First-principles data

formula	functional	remark	Sc-Br distance in the transition state (breaking bond) [Å]	Al-Br distance in the transition state (forming bond) [Å]	magnitude of the transition state's imaginary frequency (rigid slab) [cm-1]	net Bader charge on the adsorbate in the transition state [e]	zero-point correction to the forward barrier [eV]
the reaction AlH3* + ScBr3* → AlH3Br* + ScBr2* on Al/Sc-terminated Al3Sc(111)	rev-vdW-DF2	the saddle is only one stage's, and another may be higher; DFT didn't follow the whole path	3.50	2.47	32	-1.04	0.04